Simulation summary

We ran DFT-r2SCAN on a (1 0 0)-oriented surface of Sn13Ni4Ca7 (P4/m) (top layer Ca, then Ca and Sn) and found that its work function is 2.9 eV.
When a N-on-O substitution (NO) in strontianite (strontium carbonate) (on the 4c site with fractional coordinates (0.1, 0.25, 0.59)) is calculated with r²SCAN with HSE06 band edges (remark: further charges may be stable), the unpaired electrons (charge 0) is 1 and the unpaired electrons (charge -1) is 0.00.
When N on O's site in rutile HfO2 (P42/mnm) is calculated with r²SCAN with HSE06 band edges (remark: further charges may be stable), the transition level above valence band (0/-1) is 1.90 eV and the transition level below conduction band (0/-1) is 3.73 eV.
When the (011) surface of TiW (Amm2) (ending in TiW over W) is calculated with DFT-r2SCAN, the work function is 3.9 eV.
When a missing Si atom (VSi) in 4H-carborundum (Wyckoff position 2a (0, 0, 0)) is calculated with r²SCAN with HSE06 band edges, the emission width at 300 K (electron capture at charge +2) is 0.44 eV.
When a Ti–Y defect pair (TiHf–YHf) in ordered Hf0.5Zr0.5O2 (Pc) (ordered alloy phase) is calculated with DFT-r2SCAN, the binding energy (positive if they attract) (Ti_Hf(0) + Y_Hf(0) → Ti_Hf–Y_Hf(0)) is 0.22 eV, the binding energy (positive if they attract) (Ti_Hf(0) + Y_Hf(-1) → Ti_Hf–Y_Hf(-1)) is 0.13 eV, the binding energy (positive if they attract) (Ti_Hf(-1) + Y_Hf(-1) → Ti_Hf–Y_Hf(-2)) is -0.10 eV and the binding energy (positive if they attract) (Ti_Hf(-2) + Y_Hf(-1) → Ti_Hf–Y_Hf(-3)) is -0.27 eV.
We ran DFT-r2SCAN on the (110) surface of Zr2Ir6B (Fm-3m) (ending in 2 Ir over Zr2Ir2B) and found that its surface energy is 2.9 J/m².
When a (0 0 1)-oriented surface of Al4MnZnSe8 (P-4) (top layer a half layer of Al, then 2 Se and MnAl, from the bulk band edges) is calculated with DFT-HSE06, the ionization potential is 7.7 eV.